Calculated properties

[HSE06 hybrid DFT] MoLuO₄ [C2/c]: net magnetization = 0.17 μB/atom
[DFT-LDA] SnHf₃ [Pm3̄m]: compression modulus = 128 GPa
[GGA-PBEsol] CeNi2P2 [I4/mmm], -1.6% biaxial strain in the (100) plane: energy difference ΔE with respect to the unstrained lattice = 7.051 meV/atom, mean in-plane stress σ_∥ (positive = tensile) = -5.190 GPa
[optB88-vdW] GaInCo₂Ir₂Hf₂ [P4̄m2], +2% equibiaxial strain in (001): N(E) within ~0.2 eV of E_F = 0.609 states/eV per atom